Computed values

| Formula | Space group | System | Theory | Remark | Result |
|---|---|---|---|---|---|
| Sc4InS2 | Cmcm | neutral Sc vacancy (10-fold site), 28-atom cell | HSE | - | density of electronic states g(E) within roughly 0.4 eV on either side of the Fermi level 0.505 states/eV per atom |
| hexagonal Nb2NiAl3 | P63/mmc | neutral aluminum antisite on the niobium site, 36 atoms/cell | r²SCAN | - | density of electronic states g(E) within roughly 0.4 eV on either side of the Fermi level 0.482 states/eV per atom |
| tetragonal ScTiCu4Ga2 | P4/mmm | - | EV93 | - | density of electronic states g(E) within roughly 0.4 eV on either side of the Fermi level 0.574 states/eV per atom; spin polarization near EF 22.00 %; highest spin magnetic moment among all atomic sites 0.492 Bohr magnetons |
| orthorhombic MoP2 | Cmc21 | palladium-on-molybdenum substitution, substituted fraction x = 1/12 | r2SCAN+rVV10 | - | density of electronic states g(E) within roughly 0.4 eV on either side of the Fermi level 0.206 states/eV per atom |
| cubic In3S4 | Fd-3m | nickel-on-indium substitution (4-fold site), x_Ni = 16.7% | PBEsol+SOC | - | density of electronic states g(E) within roughly 0.4 eV on either side of the Fermi level 0.274 states/eV per atom; net spin magnetic moment per cell 1.009 Bohr magnetons; highest spin magnetic moment among all atomic sites 0.728 Bohr magnetons; maximum absolute site-resolved orbital moment m_orb 0.128 Bohr magnetons |
| trigonal YAuIn | P31m | neutral gold antisite on the yttrium site, 27 atoms/cell | HSE | - | density of electronic states g(E) within roughly 0.4 eV on either side of the Fermi level 0.369 states/eV per atom |
| monoclinic Si2CGe | Cm | neutral silicon vacancy (site 3 of 8), 48 atoms/cell | SOGGA | - | density of electronic states g(E) within roughly 0.4 eV on either side of the Fermi level 0.183 states/eV per atom |
| tetragonal W2B | I4/mcm | - | r²SCAN | - | density of electronic states g(E) within roughly 0.4 eV on either side of the Fermi level 0.502 states/eV per atom |
| monoclinic La8Al2Ge | C2/m | - | HISS | - | density of electronic states g(E) within roughly 0.4 eV on either side of the Fermi level 0.750 states/eV per atom |
| tetragonal ordered Fe3Ge0.5Si0.5 | P4/mmm | neutral carbon in an interstitial position, 32 atoms/cell | r²SCAN | - | density of electronic states g(E) within roughly 0.4 eV on either side of the Fermi level 0.592 states/eV per atom; spin polarization near EF -19.77 %; net spin magnetic moment per cell 54.64 Bohr magnetons; highest spin magnetic moment among all atomic sites 2.537 Bohr magnetons |
| Ba2Pd6SnP | R-3m | neutral Ba vacancy, 30-atom cell | r2SCAN+SOC | doubtful: the average over energy may be far from the value at the Fermi level itself, and can even change the other way | density of electronic states g(E) within roughly 0.4 eV on either side of the Fermi level 0.360 states/eV per atom |
| antiperovskite Ca3GeN | - | neutral germanium antisite on the nitrogen site, 35 atoms/cell | r²SCAN | - | density of electronic states g(E) within roughly 0.4 eV on either side of the Fermi level 0.594 states/eV per atom |
| cubic RhPdCuIn | F-43m | ruthenium-on-rhodium substitution, substituted fraction x = 1/8 | N12 | - | density of electronic states g(E) within roughly 0.4 eV on either side of the Fermi level 0.458 states/eV per atom |
| tetragonal HfZrAg | P4/nmm | - | GGA-PBEsol | - | density of electronic states g(E) within roughly 0.4 eV on either side of the Fermi level 0.898 states/eV per atom |
| tetragonal Nb3Si2 | P4/mbm | cadmium-on-silicon substitution, substituted fraction x = 1/12 | r²SCAN | - | density of electronic states g(E) within roughly 0.4 eV on either side of the Fermi level 0.502 states/eV per atom |
| monoclinic TiAg4 | C2/m | scandium-on-titanium substitution, substituted fraction x = 1/6 | HLE17 | - | density of electronic states g(E) within roughly 0.4 eV on either side of the Fermi level 0.750 states/eV per atom |
| orthorhombic ordered CaAl0.5Ga3.5 | C222 | - | LDA | - | density of electronic states g(E) within roughly 0.4 eV on either side of the Fermi level 0.256 states/eV per atom |
| La4B2N5 | C2/m | neutral La vacancy (10-fold site), 33-atom cell | rSCAN | - | density of electronic states g(E) within roughly 0.4 eV on either side of the Fermi level 0.119 states/eV per atom |
| monoclinic Y4CSeS2 | P2/m | phosphorus-on-selenium substitution, x_P = 16.7% | GGA-PBEsol | - | density of electronic states g(E) within roughly 0.4 eV on either side of the Fermi level 0.273 states/eV per atom |
| D03 Fe3Si | - | cadmium-on-iron substitution (next to 8 Fe), substituted fraction x = 1/24 | GGA-PBEsol | - | density of electronic states g(E) within roughly 0.4 eV on either side of the Fermi level 1.013 states/eV per atom; spin polarization near EF 14.21 %; highest spin magnetic moment among all atomic sites 2.506 Bohr magnetons |
| tetragonal Pd4Zn2GaSn | P4/mmm | cadmium-on-zinc substitution (14-fold site), substituted fraction x = 1/8 | MGGAC | - | density of electronic states g(E) within roughly 0.4 eV on either side of the Fermi level 0.342 states/eV per atom |
| orthorhombic HfNb2B4 | Immm | neutral hafnium antisite on the niobium site, 35 atoms/cell | r²SCAN | - | density of electronic states g(E) within roughly 0.4 eV on either side of the Fermi level 0.158 states/eV per atom |
| hexagonal Ta2Nb3VN6 | P-6m2 | tin-on-niobium substitution (site 2 of 2), substituted fraction x = 1/12 | GGA-PBEsol | - | density of electronic states g(E) within roughly 0.4 eV on either side of the Fermi level 0.291 states/eV per atom |
| hexagonal La5Pb3S | P63/mcm | neutral nitrogen in an interstitial position, 36 atoms/cell | HSE | - | density of electronic states g(E) within roughly 0.4 eV on either side of the Fermi level 0.428 states/eV per atom |
| TaMo2 | P-3m1 | W substituting for Mo (next to 2 Mo and 6 Ta), 1 in 24 | GGA-PBEsol | - | density of electronic states g(E) within roughly 0.4 eV on either side of the Fermi level 0.546 states/eV per atom |
| monoclinic ordered PtSe1.5Te0.5 | P2/m | neutral selenium vacancy (site 3 of 3), 24 atoms/cell | optB88-vdW | - | density of electronic states g(E) within roughly 0.4 eV on either side of the Fermi level 0.359 states/eV per atom |
| Ir4AlIn2Sn3 | P2/m | - | HSE | - | density of electronic states g(E) within roughly 0.4 eV on either side of the Fermi level 0.261 states/eV per atom; mixing energy relative to Ir4In3Sn3 and Ir4Al3Sn3 in the P2/m structure -22.13 meV per atom |
| tetragonal Hf2Ge | I4/mcm | platinum-on-germanium substitution, substituted fraction x = 1/8 | GGA-PBEsol | - | density of electronic states g(E) within roughly 0.4 eV on either side of the Fermi level 0.642 states/eV per atom |
| tetragonal Mg2ScTiRh2Pt2 | P-42m | - | GGA-PBEsol | - | density of electronic states g(E) within roughly 0.4 eV on either side of the Fermi level 0.537 states/eV per atom |
| tetragonal Ag3Cu | P4/nmm | zinc-on-silver substitution (site 3 of 3), substituted fraction x = 1/24 | HSE | - | density of electronic states g(E) within roughly 0.4 eV on either side of the Fermi level 0.255 states/eV per atom |
| trigonal V2WMoS8 | P3m1 | neutral native vanadium interstitial, 36 atoms/cell | rVV10 | - | density of electronic states g(E) within roughly 0.4 eV on either side of the Fermi level 0.445 states/eV per atom; spin polarization near EF -10.02 %; net spin magnetic moment per cell 4.326 Bohr magnetons; highest spin magnetic moment among all atomic sites 1.625 Bohr magnetons |
| MgScGa | P31m | neutral Ga vacancy (next to 6 Mg and 3 Sc), 27-atom cell | SCAN | - | density of electronic states g(E) within roughly 0.4 eV on either side of the Fermi level 0.470 states/eV per atom |